L12 Ag3Au (space group Pm-3m) / r²SCAN / formation enthalpy: -0.06 eV atom⁻¹
LaScSb (space group I4/mmm) / r2SCAN+rVV10 / formation enthalpy: -1.05 eV atom⁻¹
monoclinic Cd2Ge2AsP3 (space group C2) / HSE / formation enthalpy: -0.15 eV atom⁻¹
orthorhombic ZrSnS3 (space group Pnma) / r²SCAN / formation enthalpy: -1.29 eV atom⁻¹